wurtzite AlN (space group P63mc), Ge on Al's site next to Mg on Al's site, charge +1, spin 1/2, about Cs symmetry, nucleus: N with 3 Al at 1.91 Å and 1 Mg at 2.20 Å, with the most spin / HSE / isotropic ¹⁴N hyperfine coupling a 16.7 MHz / axial ¹⁴N hyperfine coupling b (A∥ = a + 2b) 30.9 MHz / quadrupole coupling eQVzz/h of ¹⁴N 5.18 MHz / field-gradient asymmetry η 0.00 / net spin on the atom (in its Voronoi cell) 0.651 electrons / net s spin on the atom (in its PAW sphere) 0.014 electrons